DFT results

formula & symmetry & case & method & remark & surface energy γ [J/m²] \\
\hline
orthorhombic Ge1 La1 Pd2 (101) & Pnma & - & r2SCAN+rVV10 & - & 1.29 \\
D022-TiGa$_{3}$ (112) & - & - & r2SCAN+rVV10 & - & 1.57 \\
rhombohedral As1 K2 Pd3 (0001) & R$\bar{3}$m & - & r2SCAN & - & 0.51 \\
D022 tantalum trialuminide (001) & - & - & r2SCAN+rVV10 & - & 2.42 \\
hexagonal H1 Se1 Y1 (11$\bar{2}$0) & P$\bar{6}$m2 & - & r2SCAN+rVV10 & - & 1.31 \\
hexagonal Ca1 Mg1 Ni1 (10$\bar{1}$0) & P$\bar{6}$2m & without spin polarization & r2SCAN & - & 0.90 \\
cubic C1 Ru3 Sc1 (100) & Pm$\bar{3}$m & - & r2SCAN & - & 2.49 \\
tetragonal K1 P2 Rh2 (001) & I4/mmm & alternate slab termination & r2SCAN+rVV10 & - & 0.73 \\
L12 Pd$_{3}$Pb (221) & - & - & PBE & - & 1.08 \\
cubic Au1 Pb1 Th1 (331) & F$\bar{4}$3m & - & r2SCAN & - & 0.88 \\
tetragonal yttrium oxytelluride (103) & I4/mmm & - & r2SCAN+rVV10 & - & 0.96 \\
Zn4P6N12S & I-43m & (111) surface & r2SCAN & may be polar & 2.30 \\
hexagonal Mo2 N3 (0001) & P$\bar{6}$m2 & - & r2SCAN+rVV10 & - & 1.38 \\
cubic Ba1 Ir1 P1 (210) & P2$_{1}$3 & - & r2SCAN+rVV10 & - & 1.17 \\
orthorhombic La1 Rh1 Si2 (110) & Cmcm & - & r2SCAN+rVV10 & - & 1.60 \\
AcCo & Cmcm & (010) surface, no spin & PBE & - & 0.34 \\
trigonal N2 Te1 Th2 (01$\bar{1}$1) & P$\bar{3}$m1 & - & r2SCAN+rVV10 & - & 0.87 \\
rhombohedral As5 Cs1 Pa2 Sc2 (0001) & R$\bar{3}$m & alternate slab termination & PBE & - & 0.59 \\
LT-LCO (100) & - & without spin polarization & r2SCAN & - & 1.40 \\
ThNF & Pnma & (100) surface & r2SCAN & - & 0.99 \\
Be4P6N12S & I-43m & (111) surface & r2SCAN & may be polar & 2.19 \\
tetragonal Ba1 P2 W2 (001) & I4/mmm & alternate slab termination & PBE & - & 1.00 \\
cubic Ca1 Pd2 Sc1 (110) & Fm$\bar{3}$m & - & PBE & - & 0.78 \\
tetragonal Pb2 Se6 Tl1 (001) & I4/mcm & alternate slab termination & r2SCAN+rVV10 & - & 0.37 \\